## amorphous InGaZnO_x (In/Ga/Zn molar ratio 3/1/2), O atom (neighbours Ga at 1.87 Å (which has 4 O), Zn at 1.97 Å (4 O), In at 2.13 Å (5 O)), defect-free, quenched sample 5, 1 eV broadening, energy scale calibrated to ZnO's measured peak
r2SCAN with a full core hole results
remark: not checked against measurements; a learned potential made the glass
maximum cross-section σ_max of the 1st of 3 O K-edge absorption peaks: 1.02 Mb
maximum cross-section σ_max of O K-edge absorption peak 2 of 3: 0.78 Mb
σ_abs at the 3rd of 3 O K-edge peaks: 0.44 Mb

## a-InGaZnO4 at a low density of 4.75 g/cm³, O atom (neighbours Ga at 1.84 Å (which has 4 O), In at 2.09 Å (4 O), In at 2.14 Å (5 O); 2.75 Å from the defect) at an O vacancy (charge +2; the missing O was bonded to 2 In and 1 Ga; nearest metals In at 2.1 Å, In at 2.3 Å, Ga at 2.7 Å, Ga at 3.3 Å and Ga at 3.9 Å), 1 eV broadening, energy scale calibrated to ZnO's measured peak
r2SCAN with half a core hole results
remark: not checked against measurements; a learned potential made the glass
maximum cross-section σ_max of the 1st of 3 O K-edge absorption peaks: 0.76 Mb
maximum cross-section σ_max of O K-edge absorption peak 2 of 3: 1.03 Mb
σ_abs at the 3rd of 3 O K-edge peaks: 0.47 Mb

## amorphous InGaZnO_x (In/Ga/Zn molar ratio 2/3/1), O atom (neighbours Ga at 1.84 Å (which has 4 O), Ga at 1.97 Å (5 O), In at 2.09 Å (6 O)), defect-free, quenched sample 8, 1 eV broadening, energy scale calibrated to ZnO's measured peak
r2SCAN with half a core hole results
remark: not checked against measurements; a learned potential made the glass
maximum cross-section σ_max of the 1st of 2 O K-edge absorption peaks: 1.18 Mb
maximum cross-section σ_max of O K-edge absorption peak 2 of 2: 1.23 Mb

## amorphous In-Zn oxide (In:Zn = 1:3), O atom (neighbours Zn at 1.92 Å (which has 4 O), Zn at 1.98 Å (4 O), In at 2.05 Å (6 O), In at 2.10 Å (5 O)), defect-free, quenched sample 5, 1 eV broadening, energy scale calibrated to ZnO's measured peak
r2SCAN with half a core hole results
remark: not checked against measurements; a learned potential made the glass
maximum cross-section σ_max of the 1st of 4 O K-edge absorption peaks: 0.94 Mb
maximum cross-section σ_max of O K-edge absorption peak 2 of 4: 0.76 Mb
σ_abs at the 3rd of 4 O K-edge peaks: 0.91 Mb
O K-edge absorption cross section at the 4th of 4 peaks: 0.47 Mb

## gallium zinc oxide (amorphous, 2 Ga per 1 Zn), O atom (neighbours Ga at 1.81 Å (which has 4 O), Ga at 1.85 Å (4 O), Zn at 2.00 Å (4 O)), defect-free, quenched sample 7, 1 eV broadening, energy scale calibrated to ZnO's measured peak
LAK with a full core hole on r2SCAN geometries results
remark: not checked against measurements; a learned potential made the glass
maximum cross-section σ_max of the 1st of 3 O K-edge absorption peaks: 1.10 Mb
maximum cross-section σ_max of O K-edge absorption peak 2 of 3: 0.66 Mb
σ_abs at the 3rd of 3 O K-edge peaks: 0.36 Mb

## amorphous In-Zn oxide (In:Zn = 1:2), O atom (neighbours Zn at 1.92 Å (which has 4 O), In at 2.03 Å (5 O), In at 2.08 Å (6 O)), defect-free, quenched sample 2, 1 eV broadening, energy scale calibrated to ZnO's measured peak
LAK with a full core hole on r2SCAN geometries results
remark: not checked against measurements; a learned potential made the glass
maximum cross-section σ_max of the 1st of 2 O K-edge absorption peaks: 0.79 Mb
maximum cross-section σ_max of O K-edge absorption peak 2 of 2: 0.76 Mb

## amorphous InGaZnO_x (In/Ga/Zn molar ratio 1/4/1), O atom (neighbours Ga at 1.88 Å (which has 4 O), Zn at 2.03 Å (4 O), Zn at 2.03 Å (4 O), In at 2.14 Å (6 O)), defect-free, quenched sample 1, 1 eV broadening, energy scale calibrated to ZnO's measured peak
r2SCAN with half a core hole results
remark: not checked against measurements; a learned potential made the glass
maximum cross-section σ_max of the 1st of 3 O K-edge absorption peaks: 1.07 Mb
maximum cross-section σ_max of O K-edge absorption peak 2 of 3: 1.00 Mb
σ_abs at the 3rd of 3 O K-edge peaks: 0.53 Mb

## amorphous InGaZnO_x (In/Ga/Zn molar ratio 1/1/4), O atom (neighbours Zn at 1.94 Å (which has 4 O), Zn at 2.02 Å (4 O), Zn at 2.13 Å (3 O), In at 2.15 Å (5 O); 2.59 Å from the defect) at an O vacancy (charge 0; the missing O was bonded to 1 In and 3 Zn; nearest metals Zn at 1.5 Å, Zn at 1.6 Å, Zn at 1.6 Å, In at 2.4 Å and Zn at 3.6 Å), 1 eV broadening, energy scale calibrated to ZnO's measured peak
LAK with a full core hole on r2SCAN geometries results
remark: not checked against measurements; a learned potential made the glass
maximum cross-section σ_max of the 1st of 2 O K-edge absorption peaks: 1.21 Mb
maximum cross-section σ_max of O K-edge absorption peak 2 of 2: 0.47 Mb

## indium gallium oxide (amorphous, 1 In per 2 Ga), O atom (neighbours Ga at 1.79 Å (which has 4 O), Ga at 1.97 Å (5 O), In at 2.11 Å (6 O)), defect-free, quenched sample 7, 1 eV broadening, energy scale calibrated to ZnO's measured peak
r2SCAN with half a core hole results
remark: not checked against measurements; a learned potential made the glass
maximum cross-section σ_max of the 1st of 4 O K-edge absorption peaks: 1.06 Mb
maximum cross-section σ_max of O K-edge absorption peak 2 of 4: 1.06 Mb
σ_abs at the 3rd of 4 O K-edge peaks: 0.83 Mb
O K-edge absorption cross section at the 4th of 4 peaks: 0.55 Mb

## amorphous InGaZnO_x (In/Ga/Zn molar ratio 10/1/1), O atom (neighbours In at 2.04 Å (which has 5 O), In at 2.07 Å (5 O), In at 2.10 Å (5 O)), defect-free, quenched sample 4, 1 eV broadening, energy scale calibrated to ZnO's measured peak
r2SCAN with half a core hole results
remark: not checked against measurements; a learned potential made the glass
maximum cross-section σ_max of the 1st of 4 O K-edge absorption peaks: 0.88 Mb
maximum cross-section σ_max of O K-edge absorption peak 2 of 4: 0.99 Mb
σ_abs at the 3rd of 4 O K-edge peaks: 0.42 Mb
O K-edge absorption cross section at the 4th of 4 peaks: 0.42 Mb

## amorphous In-Zn oxide (In:Zn = 5:1), O atom (neighbours Zn at 1.99 Å (which has 4 O), In at 2.11 Å (6 O), In at 2.12 Å (5 O); 3.23 Å from the defect) at an O vacancy (charge 0; the missing O was bonded to 3 In and 1 Zn; nearest metals In at 2.0 Å, In at 2.2 Å, In at 2.5 Å, Zn at 3.3 Å and In at 3.5 Å), 1 eV broadening, energy scale calibrated to ZnO's measured peak
r2SCAN with half a core hole results
remark: not checked against measurements; a learned potential made the glass; it may ionize in a larger cell
maximum cross-section σ_max of the 1st of 4 O K-edge absorption peaks: 1.22 Mb
maximum cross-section σ_max of O K-edge absorption peak 2 of 4: 0.76 Mb
σ_abs at the 3rd of 4 O K-edge peaks: 0.70 Mb
O K-edge absorption cross section at the 4th of 4 peaks: 0.52 Mb

## amorphous Ga-Zn oxide (Ga:Zn = 5:1), O atom (neighbours Ga at 1.81 Å (which has 4 O), Ga at 1.82 Å (4 O), Zn at 2.07 Å (4 O); 3.41 Å from the defect) at an O vacancy (charge 0; the missing O was bonded to 2 Ga and 1 Zn; nearest metals Ga at 1.2 Å, Ga at 1.6 Å, Zn at 2.5 Å, Ga at 3.1 Å and Ga at 3.3 Å), 1 eV broadening, energy scale calibrated to ZnO's measured peak
LAK with a full core hole on r2SCAN geometries results
remark: not checked against measurements; a learned potential made the glass
O K-edge XAS cross section at the maximum of the sole peak: 1.09 Mb

## indium zinc oxide (amorphous, 2 In per 1 Zn), O atom (neighbours Zn at 1.99 Å (which has 4 O), In at 2.03 Å (5 O), In at 2.09 Å (6 O), In at 2.23 Å (6 O)), defect-free, quenched sample 6, 1 eV broadening, energy scale calibrated to ZnO's measured peak
r2SCAN with half a core hole results
remark: not checked against measurements; a learned potential made the glass
maximum cross-section σ_max of the 1st of 3 O K-edge absorption peaks: 0.84 Mb
maximum cross-section σ_max of O K-edge absorption peak 2 of 3: 1.05 Mb
σ_abs at the 3rd of 3 O K-edge peaks: 0.91 Mb